Computed values

At the MGGAC level, Ta2YLaO8 [P2] (+2.4% biaxial strain in the (001) plane, other dimensions held) shows a calculated band gap of 4.7 eV.